DFT results

| Compound | System | Functional | Remark | O 1s XPS binding energy shift (initial-state approximation) referenced to the mean of all O sites in the defect-free film [eV] | Initial-state O 1s core-level binding energy shift relative to the same atom in the defect-free structure [eV] |
|---|---|---|---|---|---|
| amorphous InGaZnO4 (cooled at 270 K/ps) | O atom (bonded to 1 In and 2 Zn; 2.09 Å from the defect) at an O vacancy holding two H (charge 0; as two H on metals; the missing O was bonded to 1 In, 1 Ga and 2 Zn; nearest metals Ga at 1.9 Å, Zn at 2.1 Å, Zn at 3.1 Å, In at 3.3 Å and In at 3.4 Å) | r2SCAN | not checked against measurements; a learned potential made the glass; includes a lasting rearrangement of the glass; with the core hole its sign may differ | -0.47 | -0.02 |